interstitial C at the interfaces of SiO2 with both polar surfaces of 4H-SiC, 4.2 Å deep in the 4H-SiC from interface 1, Si face (0001) in contact with SiO2, bonds to 1 C + 2 Si in charge state +2, to 1 C + 3 Si in charge state -2 by HISS (remark: one site in one model; a lower state of another sort isn't counted; the same calculation in HSE06 missed its lab check) -> position of the +2/+1 charge transition level relative to the valence-band maximum of 4H-SiC 0.87 eV, position of the +1/0 charge transition level relative to the valence-band maximum of 4H-SiC 1.69 eV